{"compound": "excess Ge atom in non-crystalline Ta2O5", "system": "charge state +2, E_F at midgap, averaged over the lowest-energy site of each cell", "method": "HSE06 on r²SCAN geometries", "remark": "not checked against measurements; a learned potential made the glass", "solution energy with a gas-phase Ge atom as reference [eV]": -4.78}
{"compound": "Ta4N3", "space_group": "I4/mmm", "system": "Au dopant on a Ta site, ordered-vacancy NaCl-type structure, most stable of the symmetry-inequivalent sites", "method": "optB86b-vdW on r²SCAN geometries", "remark": "not checked against measurements", "defect formation energy of dissolved Au, chemical potentials fixed by bulk Au and bulk Ta [eV]": 3.25}
{"compound": "Ti2N", "space_group": "P42/mnm", "system": "In on N's site", "method": "RPBE on r²SCAN geometries", "remark": "not checked against measurements", "solution energy of In relative to bulk In and N2 [eV]": 9.39}
{"compound": "titanium monosilicide (TiSi)", "space_group": "Pnma", "system": "Br interstitial defect, ground-state site, kick-out geometry with Br on the Si site, Br neighbors: 5 Ti and 2 Si, matrix Si shifted off-lattice, Br source: HBr, by-product: H2", "method": "r2SCAN", "remark": "not checked against measurements; the lowest interstitial has a host atom off its site, which may take a high barrier to reach; in the undisturbed crystal it would dissolve less, bind to vacancies more strongly and perhaps move faster; the small cell strains the interstitial, raising its energy", "solution energy without ZPE correction [eV]": 7.08, "heat of solution with zero-point correction [eV]": 7.09}
{"compound": "an extra Ir atom in amorphous MgAl2O4", "system": "charge -1, Fermi level at mid-gap, mean over cells' lowest sites", "method": "r2SCAN", "remark": "not checked against measurements; a learned potential made the glass", "solution energy relative to bulk Ir [eV]": 5.00, "solution energy with a gas-phase Ir atom as reference [eV]": -2.10}
{"compound": "TaN", "space_group": "P-62m", "system": "Y on Ta's site, the lowest of the inequivalent sites, rich limits set by the pure elements or spontaneous vacancies, ignoring other compounds", "method": "optB86b-vdW on r²SCAN geometries", "remark": "not checked against measurements; may not be converged with the cell's size", "defect formation energy of dissolved Y, Ta-rich chemical potentials, bulk Y reference [eV]": -0.63, "defect formation energy of dissolved Y, N-rich chemical potentials, bulk Y reference [eV]": -3.31}
{"compound": "purple plague (AuAl2)", "space_group": "Fm-3m", "system": "Ti dopant on an Al site, rich limits from the elemental reference phases or the onset of spontaneous vacancy formation, neglecting secondary compound phases", "method": "RPBE on r²SCAN geometries", "remark": "not checked against measurements", "defect formation energy of dissolved Ti, Au-rich chemical potentials, bulk Ti reference [eV]": -0.10, "defect formation energy of dissolved Ti, Al-rich chemical potentials, bulk Ti reference [eV]": 0.53}
{"compound": "extra Ir atom in H-free amorphous silicon oxycarbide with 9% C", "system": "charge state +1, E_F at midgap, averaged over the lowest-energy site of each cell", "method": "PBEsol on r²SCAN geometries", "remark": "not checked against measurements; the glass is a bond-switching model", "solution energy relative to bulk Ir [eV]": 3.75, "solution energy with a gas-phase Ir atom as reference [eV]": -4.62}
{"compound": "platinum dialuminide (PtAl2)", "space_group": "Fm-3m", "system": "Li dopant on a Pt site", "method": "PBEsol on r²SCAN geometries", "remark": "not checked against measurements", "defect formation energy of dissolved Li, chemical potentials fixed by bulk Li and bulk Pt [eV]": 3.40}
{"compound": "titanium disilicide (TiSi2)", "space_group": "Cmcm", "system": "one C atom captured by the Si monovacancy, lowest-energy Si site, C coordinated by 2 Si and 2 Ti, vacancy formation energy included, C from CH4 with H2 released, Si referenced to the pure element", "method": "PBEsol on rescaled r²SCAN geometries", "remark": "not checked against measurements", "solution energy without ZPE correction [eV]": 3.53, "heat of solution with the ZPE correction calculated in r2SCAN [eV]": 2.95}
{"compound": "iridium monosilicide (IrSi)", "space_group": "Pnma", "system": "Ag interstitial defect", "method": "optB86b-vdW on r²SCAN geometries", "remark": "not checked against measurements; it pushes an atom of Ir off its site", "solution energy of Ag relative to bulk Ag [eV]": 2.68}
{"compound": "excess Ga atom in non-crystalline Ta2O5", "system": "charge state +1, E_F at midgap, averaged over the lowest-energy site of each cell", "method": "r²SCAN+rVV10 on r²SCAN geometries", "remark": "not checked against measurements; a learned potential made the glass", "solution energy relative to bulk Ga [eV]": -0.69, "solution energy with a gas-phase Ga atom as reference [eV]": -3.72}
{"compound": "ScAl", "space_group": "Pm-3m", "system": "Pd on Al's site, rich limits set by the pure elements or spontaneous vacancies, ignoring other compounds", "method": "optB86b-vdW on r²SCAN geometries", "remark": "not checked against measurements", "defect formation energy of dissolved Pd, Sc-rich chemical potentials, bulk Pd reference [eV]": -1.54, "defect formation energy of dissolved Pd, Al-rich chemical potentials, bulk Pd reference [eV]": -0.59}
{"compound": "excess Ag atom in non-crystalline GeSe", "system": "charge state -1, E_F at midgap, averaged over the lowest-energy site of each cell", "method": "PBEsol on r²SCAN geometries", "remark": "not checked against measurements; a learned potential made the glass", "solution energy relative to bulk Ag [eV]": -0.11, "solution energy with a gas-phase Ag atom as reference [eV]": -3.20}
{"compound": "diniobium nitride (Nb2N)", "space_group": "P-31m", "system": "Cd dopant on a Nb site", "method": "RPBE on r²SCAN geometries", "remark": "not checked against measurements", "defect formation energy of dissolved Cd, chemical potentials fixed by bulk Cd and bulk Nb [eV]": 3.10}
{"compound": "NbB2", "space_group": "P6/mmm", "system": "W on Nb's site", "method": "PBEsol on r²SCAN geometries", "remark": "not checked against measurements", "defect formation energy of dissolved W, chemical potentials fixed by bulk W and bulk Nb [eV]": 1.93}